{"compound": "Br2 adsorption complex on clean Cu(111)", "system": "coverage 1.14 per nm², reacted: split into 2 × Br (on Cu), 1 Br-Br bond opened", "method": "RPBE", "min. d(Br–Cu), adsorbate Br to surface Cu [Å]": 2.54}